r2SCAN run on tetragonal UCuSb2 [P4/nmm, #129], (100) facet, 4.3-Å-thick slab finished: net spin moment = 0.6 Bohr magnetons per atom
BEEF-vdW run on monoclinic Cd2ZnS3 [Cm, #8], neutral zinc-site vacancy (VZn) (site 2 of 2), 36-atom supercell, elemental reference states finished: E_f = 4.1 eV
r²SCAN+D3(BJ)-ATM run on cubic Sr3NBi [Pm-3m, #221], substitutional germanium on the nitrogen site (GeN), 1 out of 7 (remark: doubtful) finished: total magnetization of the cell = 0.185 μ_B, largest atomic spin magnetic moment = 0.065 μ_B
PET-OMat-S (machine-learned potential) run on tetragonal V4MoIr5 [P4/mmm, #123] finished: ΔH_f = -0.5 eV/atom
HSE06 run on orthorhombic Ti6SnPb [Amm2, #38] finished: computed energy band gap = 0.0 eV
vdW-DF run on monoclinic ZrTi2NiSi4 [Pm, #6] finished: DOS within ~0.4 eV of E_F = 0.603 states/eV per atom
r2SCAN run on orthorhombic HfZr3InBi [Amm2, #38] finished: DOS within ~0.4 eV of E_F = 0.720 states/eV per atom, E_mix (ref. Hf4InBi and Zr4InBi, both Cmmm) = 2.472 meV atom⁻¹
HISS run on tetragonal Zr2N2O [I4/mmm, #139], (101) facet, 7.5-Å-thick slab finished: CBM depth below vacuum = 2.0 eV
r²SCAN+SOC run on tetragonal BaCuTe2 [P4/nmm, #129] finished: DOS within ~0.4 eV of E_F = 0.281 states/eV per atom
OFR2 run on TaTe4 [C2/c], Ir substituting for Ta, 1 in 6 (remark: doubtful: it includes the strain energy of another functional's geometry) finished: ΔE_sub = 2.7 eV
PBEsol run on SrMgGe [Pnma], (100) surface, 11.6 Å film finished: work function φ = 4.2 eV
HSE06 run on Hf2Ni12Si7 [P-3], Ga substituting for Si (6-fold site), 1 in 14 (remark: doubtful: it includes the strain energy of another functional's geometry) finished: ΔE_sub = 0.1 eV
HSE06 run on Mg2Y3Au2AgIn [Cm], Cu substituting for Au, 1 in 6 finished: DOS within ~0.4 eV of E_F = 0.553 states/eV per atom
HSE06 run on tetragonal BaCuGa3 [I4mm, #107], (100) facet, 6.6-Å-thick slab finished: work function φ = 3.3 eV
r2SCAN run on trigonal Ba3Au2Zn2P4 [P-3m1, #164], substitutional copper on the zinc site (CuZn), 1 out of 8 finished: cell length a = 4.306 Å, c-axis length = 16.60 Å, mean dopant–neighbour distance over the 4 closest atoms = 2.539 Å, relative change in volume per atom = -0.445 %
r2SCAN run on tetragonal Rb2MgI4 [I4/mmm, #139] finished: cell volume per atom = 44 A^3/atom
r2SCAN run on tetragonal WPt6Cu [P4/mmm, #123], substitutional gallium on the platinum site (GaPt) (next to 4 Cu and 8 Pt), 1 out of 24 finished: cell length a = 3.930 Å, c-axis length = 7.661 Å, mean dopant–neighbour distance over the 12 closest atoms = 2.754 Å, relative change in volume per atom = -0.302 %
HSE06 run on Sc4Rh3Cu [P4/mmm] finished: DOS within ~0.2 eV of E_F = 0.365 states/eV per atom
r2SCAN run on Y4InSnC2 [P-6m2], Pb substituting for In, 1 in 4 finished: DOS within ~0.4 eV of E_F = 0.389 states/eV per atom
r2SCAN run on cubic Po4S5O3 [P-43m, #215] (remark: doubtful: the cell and its end members may not have kept one structure) finished: E_mix (ref. PoO2 and PoS2, both Fm-3m) = 315.2 meV atom⁻¹
MS2 run on Cs2CeI3Br3 [P1] (remark: doubtful: it includes the strain energy of another functional's geometry) finished: ΔH_f = -1.7 eV/atom
r2SCAN run on orthorhombic Ba7Al4Ge9 [Fmm2, #42], neutral germanium-site vacancy (VGe) (site 2 of 5), 40 atoms/cell finished: DOS within ~0.4 eV of E_F = 0.344 states/eV per atom
PBEsol run on tetragonal WPt2Cu [P4/mmm, #123] finished: cell volume per atom = 14 A^3/atom
optB86b-vdW run on monoclinic ZrTiS2Se2 [Cm, #8] (remark: doubtful: it includes the strain energy of another functional's geometry) finished: ΔH_f = -1.4 eV/atom